Computed values

Zr₂SrBaO₆ [Amm2, orthorhombic] | PBE | calculated direct band gap 3.594 eV
Na2ClI [R-3m] | r2SCAN | calculated direct band gap 3.846 eV
LiOH [P4/nmm, tetragonal], uniaxial [100] strain of +1.5% | PBE+D3 | calculated direct band gap 4.209 eV
WS3 [P-421m] | HSE06 | calculated direct band gap 1.863 eV
TiSiO₄ [Cmmm, orthorhombic], in the SnSiO₄ lattice | HSE06 | calculated direct band gap 2.465 eV
Na3OCl [Pm-3m], +2% biaxial strain in the (001) plane | GW (G0W0 from PBEsol) | calculated direct band gap 4.237 eV
GeZr₄O₁₀ [I4/mmm, tetragonal] | PBEsol | calculated direct band gap 0.549 eV
ZrSi2O6 [C222], +4.5% biaxial strain in the (010) plane | PBE0 | calculated direct band gap 7.206 eV
GaIn₂As₃ [I4̄m2, tetragonal] | r²SCAN0 | calculated direct band gap 1.044 eV
BaCO3 [C2/m] | PBE0 | calculated direct band gap 6.998 eV
NaC [I4₁/acd, tetragonal], +2.25% biaxial (001) strain at constant perpendicular cell length | PBE | calculated direct band gap 3.592 eV
ZrSi4C5 [R3m], on the lattice of GeSi4C5 | PBEsol | calculated direct band gap 0.668 eV
SiWO₅ [I4mm, tetragonal] | vdW-DF2 | calculated direct band gap 1.666 eV
TiZrPb₂O₆ [P4mm, tetragonal], biaxial ε_∥ = +1.2%, (001) plane | r2SCAN | calculated direct band gap 2.336 eV
BaSr2P2O8 [R-3m] | r2SCAN | calculated direct band gap 6.263 eV
ZnMgSe₂ [P3m1, trigonal], +1.6% biaxial (0001) strain at constant perpendicular cell length | PBEsol | calculated direct band gap 1.455 eV